At the r2SCAN level, potassium hexafluoroiridate(V) (KIrF6) (R-3, No. 148) shows an Ir quadrupolar coupling constant C_Q (absolute value) of 916 MHz and a position of the highest-frequency peak in the iridium NQR spectrum of 461 MHz.